When a complex of fluorine on the sulfur site and selenium on the sulfur site (F_S–Se_S) in 2H-MoS2 is calculated with HSE06 (remark: F_S–Se_S(0) has its parts in two layers), the total magnetization for charge state q = 0 is 1 μ_B.

We ran r²SCAN on the (10-10) surface of BaBi2O6 (P-31m) (ending in half a plane of BaO2 over Bi) and found that its vertical relaxation of surface oxygen (negative towards the centre of the slab) is -0.01 Å and its vertical relaxation of surface barium (negative towards the centre of the slab) is -0.22 Å.